rSCAN run on ordered InP₀.₂₅As₀.₇₅ (Amm2) (remark: doubtful: the gap is so narrow that the bands may be inverted) finished: electron effective mass m* = 0.02 mₑ
LDA run on diarsenic trioxide (R3m) (remark: doubtful: it relaxed to a cell whose proportions differ from the given one's by over 8%) finished: calculated lowest direct bandgap = 2.225 eV [expt.: As2O3 (monoclinic, P21/c): band gap = 4.0 eV]
HSE06+D3 run on SnTeS₄ (P2/m), +3% shear, axes [100] and [010] finished: calculated lowest direct bandgap = 1.691 eV, ΔE vs. the undeformed cell = 0.351 meV per atom, shear stress component = 0.151 GPa
r²SCAN run on CrPb4S2Te3 (I4mm) finished: total magnetic moment per atom = 0.4 μB/atom
PBEsol run on rubidium lithium lead sulfide RbLiPb₂S₃ (Cm) finished: volume = 31 Å³ per atom
r²SCAN run on intermetallic Ag₄Sn (R3̄m) finished: B_0 = 84 GPa
PBEsol+DMFT run on copper nickel telluride Cu₃NiTe₄ (P4̄3m) finished: long-time d-shell moment in the paramagnet (maximum over sites) = 0.160 μ_B, maximum instantaneous local moment of a d shell = 1.040 μ_B, mass enhancement m*/m = 1.197
r²SCAN run on intermetallic MnAgCuAl (F4̄3m) finished: total magnetic moment per atom = 1.0 μB/atom